| Formula | Symmetry | Case | Method | Remark | Result |
|---|---|---|---|---|---|
| beta-Ga2O3 | C2/m | As on Ga's site, octahedral Ga site, charge +2, no free-carrier scattering, averaged over directions | HSE06 (partly with r²SCAN force constants) + T-matrix and Boltzmann transport | the same calculation in r2SCAN missed its lab check on dopants that give free carriers; the defect's scattering is probably a little low | critical defect density nc for a 10% loss of lattice thermal conductivity (LTC) at 300 K 1.4e+20 cm^-3 |
| a-SiO2 slab with 4.1 surface OH per nm² | - | reaction O-H* + HfCp2Me2 → O-Hf(C5H5)2Me* + CH4 (HfCp2Me2 = bis(cyclopentadienyl)dimethylhafnium) at a full inhibitor layer of bis(dimethylamino)dimethylsilane (bound by SiMe2(NMe2)2 + H* → SiC4H12N* + C2H7N; 2.1 per nm²), cell footprint 1.45 nm², gas pressure set to 10 Pa | transition-state theory on ωB97M-V//r²SCAN+rVV10 | not checked against measurements; one patch of a glass that a learned potential made; the slab has a lower form; with estimated vibrations | log10 of net reaction events per site per second at 150 °C, disregarding competing reactions -9.2; log10 of net reaction events per site per second at 250 °C, disregarding competing reactions -7.9; log10 of net reaction events per site per second at 350 °C, disregarding competing reactions -7.1 |
| sublimation Ga2(C4H7O3)2(Me)4(s) → Ga2(C4H7O3)2(Me)4(g) (C4H7O3 has SMILES COC(=O)C(C)[O-]) | - | molecular solid, P21/c, 2 f.u. per primitive cell | PBE0-D4//rev-vdW-DF2 | the same calculation in rev-vdW-DF2 missed its lab check on differences between like compounds | energy of sublimation in the static-lattice approximation 132.7 kJ mol⁻¹; ΔH_sub(298 K) 126.0 kJ mol⁻¹; D4 term of the sublimation energy excluding zero-point and thermal effects 130.0 kJ mol⁻¹ |
| wurtzite AlN in which Ca replaces 8.33% of the cations and O replaces 8.33% of the anions | - | 0 GPa, Al44Ca4N44O4 quasirandom supercell, single configuration, one polar domain | DFT (r2SCAN) | not checked against measurements | e33 1.61 C/m2; e31 -0.62 C/m2; e15 -0.32 C/m2; e31,f -1.17 C/m2 |
| a free-standing (010) film of 6 cation layers cut from monoclinic (P21/c) HfO2 | - | with 3 H2O taken up on each face per 26 Å² cell | r²SCAN on r²SCAN+rVV10 geometries | the same calculation in r2SCAN+rVV10 missed its lab check | γ_surf (mean of both faces, relative to the crystal and free H2O at 0 K) -0.60 J/m²; binding energy per adsorbed H2O relative to the pristine film (negative for favorable binding) -1.184 eV |
| CH3CHNHCH3 adsorbed on Ni-terminated δ-Ni2Si(100) (axes b < a < c) | - | - | r²SCAN+rVV10//rev-vdW-DF2 | the same calculation in rev-vdW-DF2 missed its lab check | reaction energy to form it from the gases CH4, NH3 and H2 1.77 eV |
| formation of CH3C(O)CHC(CH2)O* + OH* from acac* + O* on the Mo(321) facet | - | acac: acetylacetonate | r²SCAN+rVV10//rev-vdW-DF2 | not checked against measurements | reaction energy for separately adsorbed reactants and products 0.08 eV |
| a-InGaZnO (In:Ga:Zn = 2:2:1) | - | Zn atom (bonded to 4 O; 3.98 Å from the defect) at interstitial H (charge +1; as a hydroxyl; nearest metals Ga at 2.5 Å, In at 2.7 Å, Ga at 2.8 Å, Zn at 2.8 Å and In at 2.9 Å) | DFT (r2SCAN) | not checked against measurements; a learned potential made the glass; without the cell's charged background, about 0.2 eV higher per unit of positive charge; with the core hole its sign may differ | ΔEB(Zn 1s, initial state) with respect to the pristine-film Zn average -0.29 eV; initial-state chemical shift of the Zn 1s XPS binding energy from the same atom's defect-free value 0.09 eV |
| P adatom defect in free-standing monolayer MoSe2 (2H phase) | - | - | rev-vdW-DF2 | the same atoms are lower as another defect; not checked against measurements | binding energy of the free neutral atom to the sheet (positive if bound) 0.68 eV |
| an extra H atom in amorphous Ta4N5 | - | in one cell, at the highest saddle of the easiest endless path, with nearby atoms N 1.35, Ta 1.91, Ta 2.03 Å away, without zero-point energy | DFT (r2SCAN) | not checked against measurements; for H in metallic glasses such barriers are mostly above the measured ones; a learned potential made the glass | permeation activation energy EP per atom with respect to H2 gas 1.45 eV; Ea,diff 1.93 eV |
| aqueous complex formation ([Ru(C2H4NO2)(H2O)4]^2+ + C2H4NO2^- = [Ru(C2H4NO2)2(H2O)2]^+ + 2 H2O) | - | ligand, in any protonation state: glycinate | PBE0-D3(BJ)/SMD//B3LYP-D4 with 12 explicit outer waters | the same calculation in ωB97M-V/SMD missed its lab check; the method's mean absolute error on like measurements is 2.2 log units | log K for binding at 25 °C 16.2 |
| the gas-phase dissociative ionization e⁻ + SeOBr2 → SeOBr⁺ + Br + 2 e⁻ | - | - | ωB97M-V//ωB97X-D3(BJ) | not checked against measurements | thermodynamic energy threshold E_thr at 0 K 10.94 eV |
| [WOF2(OH)(H2O)2](aq) | - | distorted Oh, 2S+1 = 2 | ωB97M-V/SMD//B3LYP-D4 with no outer waters | - | lowest W–F bond order (Wiberg) 0.54; W–F Wiberg bond index (highest value) 0.61; W–O(oxo) WBI 1.82; WBI(W–OH) 0.74; min. W–O(aqua) Wiberg bond order (WBO) 0.20; highest WBI among the W–H2O bonds 0.37 |
| zinc-blende GaAs | F-43m | O on As's site, neutral, 1 unpaired electron, O relaxed off the site, 1e20 defects/cm³ | r²SCAN + T-matrix and Boltzmann transport | this method missed its lab check; leaves out scattering by the defect's spin or reorientation | reduction in lattice thermal conductivity at 300 K 52 %; increase in inverse thermal conductivity at 300 K 25 m K/kW |
| loss of one H atom from adsorbed CH2CCH2 to the surface, forming CH2CCH* and H*, on Si-terminated NiSi2(111) | - | - | harmonic transition-state theory on rev-vdW-DF2 | this method missed its lab check on barriers | log10 k_fwd (s⁻¹) at 200 °C -2.0; log10 k_fwd (s⁻¹) at 300 °C 0.6; log10 k_fwd (s⁻¹) at 400 °C 2.5; lg(k_rev/s⁻¹) at 300 °C, site-normalised, unit coverages 6.3; log₁₀ of the surface reaction probability per collision from the gas phase at 300 °C -0.5 |
| yttrium and niobium co-doped ZrO2, antipolar orthorhombic phase (Pbca), at 12.5% and 12.5% of cation sites, respectively | - | zero stress, one Zr24Y4Nb4O64 special quasirandom structure (SQS) | r²SCAN+rVV10 | not checked against measurements | relative energy with respect to the ferroelectric Pca2_1 phase -10.4 meV per formula unit |
| amorphous InGaZnO4 (cooled at 270 K/ps) | - | In atom (neighbours O at 2.07, 2.08, 2.09, 2.14 and 2.26 Å; nearest metal Zn at 2.95 Å), defect-free, quenched sample 2 | r²SCAN ΔSCF | not checked against measurements; a learned potential made the glass | ΔBE(In 3d) relative to the In mean in the defect-free film -0.06 eV |
| the aqueous cleavage of the Si-N bond of Si(OH)3-NHSiH3 (a cluster model of silicon nitride) by water (helped by ethylenediamine) | - | 3 further explicit waters, etchant at 1 mol/L, associative path | r²SCAN-D4/SMD//B3LYP-D4 | this method missed its lab check; ωB97M-V's Si-N barriers are far below those from measured etch rates | ΔG‡(25 °C, largest rise from reactants or any earlier minimum) 59.0 kJ mol⁻¹; base-10 logarithm of the per-bond Eyring rate in s⁻¹ at 25 °C and an etchant concentration of 1 mol L⁻¹ 2.5 |
| disordered RuO2 layer on Ru(0001), with 3.8 OH per nm² (a model of ruthenium's native oxide) | - | reaction O-H* + WF6 → O-WF5* + HF, 1.57 nm² cell | r²SCAN+rVV10 | not checked against measurements; one patch of a glass that a learned potential made; other bonds change too | final-state energy with products adsorbed, relative to reactants at infinite separation -0.35 eV; overall energy change of reaction from isolated reactants to isolated products -0.16 eV; product desorption energy 0.20 eV |
| gas-phase reaction CaF2 → CaF + F | - | - | PBE0-D3(BJ) | not checked against measurements | DH_298 (bond dissociation enthalpy) 568.5 kJ mol⁻¹; reaction entropy at 298 K and 1 bar 114 J/(mol K) |
| the aqueous cleavage of the Si-O bond of Si(OSiH3)2F-OSiH3 (a cluster model of SiO2) by HF with H3PO4 | - | 3 further explicit waters, etchant at 1 mol/L, its parts already together, an alternative to the lowest path found, associative path | ωB97M-V/SMD//B3LYP-D4 | this method missed its lab check | ΔG‡(25 °C, largest rise from reactants or any earlier minimum) 60.0 kJ mol⁻¹ |
| gas-phase CoBr(CO)⁺ production via e⁻ + CoBr(CO)2 → CoBr(CO)⁺ + CO + 2e⁻ | - | - | ωB97M-V//ωB97X-D3(BJ) | not checked against measurements | thermodynamic energy threshold E_thr at 0 K 9.53 eV |
| elemental silver | Fm-3m, cubic | migration of the O interstitial, O2 atmosphere at 1 bar, treated as a dilute solid solution with no compound precipitation | r²SCAN+rVV10 + harmonic transition-state theory on rescaled r²SCAN geometries and vibrations | the same calculation in r2SCAN missed its lab check on diffusivities | common logarithm of the permeability coefficient in atoms per metre per second at 100 °C 10.6; common logarithm of the permeability coefficient in atoms per metre per second at 400 °C 14.0; common logarithm of the permeability coefficient in atoms per metre per second at 800 °C 15.6 |
| Ge-H bond cleavage in Ge(GeH3)2(SiH3)-H (SiGe cluster model) by aqueous HF2⁻ | - | 3 additional explicit water molecules, 1 M etchant, direct pathway without adduct formation | B3LYP-D4/C-PCM | this method missed its lab check; ωB97M-V's barriers for Ge and SiGe are far above those from measured etch rates | increase in Gibbs energy at 25 °C across the pair of points setting the barrier in ωB97M-V 139.1 kJ mol⁻¹ |